compound  case  method  remark  result
amorphous Cu80Si20  melt-quenched  DFT (PBEsol)  a learned potential made the glass  dens. 7.91 g cm⁻³
wurtzite GaN co-doped with Mg (4.17% of cation sites) and Zr (4.17% of cation sites)  zero pressure, one Ga44Mg2Zr2N48 SQS  DFT (PBEsol)  not checked against measurements  stiffened longitudinal acoustic velocity along c 7.68 km/s
MgAgAs-type AuPbY  crystal structure from r2SCAN  PBEsol + Boltzmann transport with a constant relaxation time  the same calculation in r2SCAN missed its lab check on Hall coefficients for a constant mean free path; its Fermi surface is small, so slight doping could change this greatly; it has a gap, or nearly one, in some functional, so may be no metal; the mean Hall coefficient's sign depends on the scattering that is assumed  ordinary Hall effect (OHE) coefficient at 295 K (weak field, negative for electrons) -119 ×10⁻¹⁰ m³/C
dissociation of an isolated ReO3H molecule into ReO2H and O⁻ upon capture of a free electron  -  B2GP-PLYP-D3(BJ)//ωB97X-D3(BJ)  not checked against measurements; a ground state's spin is unsure  thermochemical threshold at 0 K 5.58 eV